First-principles data

a free-standing (001) film of 6 cation layers cut from polar orthorhombic (Pca21) Hf0.5Zr0.5O2, polar axis c, Hf and Zr in alternate planes, with 1 × (F⁻ added on the positive face and O replaced by F on the negative face) per 26 Å² cell; HSE06 on r2SCAN+rVV10 geometries (remark: not checked against measurements; rough, as the bare film leaves this phase); energy change from the bare film (per pair of charges put on the faces, taking up HF and giving off H2O, negative if favorable) -1.028 eV
a free-standing (011) film of 8 cation layers cut from polar orthorhombic (Pca21) HfO2, polar axis c, with 1 × (O replaced by NH) on each face per 37 Å² cell; LDA on r2SCAN+rVV10 geometries (remark: not checked against measurements; includes the effect of the field from its faces' net charge; the bare film is only metastable; it may have no barrier to the lower form; only metastable); energy change from the bare film (per O replaced by NH, taking up NH3 and giving off H2O, negative if favorable) 0.918 eV
Pca2_1 ZrO<sub>2</sub> (011) slab in vacuum (8 cation layers), polar c axis, coverage of 1 NH<sub>3</sub> per 38 Å² on each face; r2SCAN on r2SCAN+rVV10 geometries (remark: not checked against measurements; includes the effect of the field from its faces' net charge; the bare film is only metastable; it may have no barrier to the lower form; only metastable); energy change from the bare film (per NH3 taken up, negative if favorable) -1.153 eV